We ran r2SCAN+rVV10//rev-vdW-DF2 on the dissociation of adsorbed CH₃CH(CH₃)OH to adsorbed CH₃C(CH₃)OH and H on Ir(111) with 3.1 preadsorbed acetylacetonate ligands per nm² (1.61 nm² cell, acac: acetylacetonate) (remark: the same calculation in rev-vdW-DF2 missed its lab check on clean surfaces' barriers; the layer has a lower arrangement that the search missed; the layer rearranges into a higher form than its reference, and a lower one may exist; the search may have missed a lower arrangement of the layer; a lower path, on which other bonds change too, may exist; the barrier may be too low, as DFT didn't follow the whole path) and found that its barrier height from the adsorbed reactant to the transition state is 2.00 eV and its transition-state level on the energy profile, with the gas-phase reactant as zero is 1.20 eV.
We ran RPBE//rev-vdW-DF2 on the elementary step Si₃H₈* → SiH₃SiHSiH₃* + H* on the Co/Si-terminated CoSi(100) surface precovered by 3.2 Me-amd nm⁻² (1.56 nm² cell, Me-amd: N,N'-dimethylacetamidinate) (remark: it may split as it lands; the layer has a lower arrangement that the search missed; the barrier may be far too high, as the path may not begin at the reactant's lowest pose; the reactant is unbound in this method, so this means little) and found that its barrier height from the adsorbed reactant to the transition state is 2.51 eV.
When the reaction Mo(PhEt)2* → Mo(cyclo[C(CHCH3)CHCHCHCHCH])(PhEt)* + H* on Mo(321) precovered with 0.6 PhEt per nm² (1.67 nm² cell, PhEt: ethylbenzene) is calculated with RPBE//rev-vdW-DF2 (remark: an adsorbate's ring lies on the surface, and has nearly left its metal), the barrier height from the adsorbed reactant to the transition state is 0.96 eV.
We ran rev-vdW-DF2 on Ru(CH₂CHCHCH₂)(CO)₃* dissociation to Ru(CH₂CHCHCH)(CO)₃* + H* on O/Ru(0001) with 10.1 O atoms/nm² (surface cell area 1.59 nm²) (remark: this method missed its lab check on clean surfaces' barriers; a ligand is bound by another atom than usual) and found that its barrier height from the adsorbed reactant to the transition state is 1.01 eV.